## 2H-tungsten(IV) selenide, Ta–H defect pair (Ta_W–H_i), 2H polytype, at the measured lattice, charge 0, atom: Se with 2 W at 2.54 Å and 1 Ta at 2.55 Å, 2.5 Å from the defect
r2SCAN results
Bader charge of Se (ground state): -0.62 e
change in the Bader charge of Se (from the perfect crystal): -0.08 e

## pristine (110) surface of rutile TiO2, ordered monolayer of C6H6O (R-OH → RO* + H*, R = phenyl, H* on a surface anion)
BEEF-vdW on rev-vdW-DF2 geometries results
remark: not checked against measurements; sensitive to the slab's thickness; a small difference, which magnifies errors; at one density or more, not every molecule is bonded to the surface; at one density or more, protons moved, so the layer isn't quite the equation's product
reaction energy per added molecule (on going from 3.49 to 5.23 per nm², negative if favourable): -0.2 eV

## Si28B6P4O75 model of BPSG with three B and two P for every 14 Si, reaction B-O + CH3OH → B-OCH3 + H-O of one molecule with one B-O bond, at a representative 1.36 Å B–O bond, attacked B coordinated by 3 O, leaving O by 1 B and 1 Si, B–O–Si angle 139°
r2SCAN+rVV10 results
remark: barely checked against measurements; the glass is a bond-switching model; probably about 0.2 eV too low, to judge by coupled cluster on molecules
transition-state energy (relative to the free gas and the empty glass): 1.20 eV

## C diffusion along the (20-21)[1-210] symmetric tilt grain boundary in hcp Ru
RPBE results
remark: the same calculation in r2SCAN missed its lab check
segregation energy from its most stable site in bulk Ru (negative if bound): -1.15 eV